DFT results

r²SCAN predicts that La3RhAl3Ge2 in P-62m has a plasma frequency of 2.46 eV, a rms Fermi velocity of 4.16 ×10⁵ m/s, a resistivity times mean free path of 34.8 ×10⁻¹⁶ Ω m², a lowest plasma frequency of 2.22 eV, a highest plasma frequency of 2.88 eV and a resistivity times mean free path along best axis of 23.1 ×10⁻¹⁶ Ω m².
r²SCAN predicts that Cs4CaNp3O12 in Im-3m has a net moment of 0.0 μB per atom.